Formula; System; Theory; Remark; Migration barrier along [1-10] [eV]; Migration barrier along [11-4] [eV]; Minimum migration barrier over directions, relative to the bulk value [eV]; Migration barrier in the easiest direction minus the bulk's, plus the segregation energy [eV]
diffusion of the B interstitial or interstitialcy along the Σ9 (221)[1-10] symmetric tilt grain boundary in diamond-cubic Si; charge 0; HSE; not checked against measurements; 1.38; 1.53; 1.06; -0.15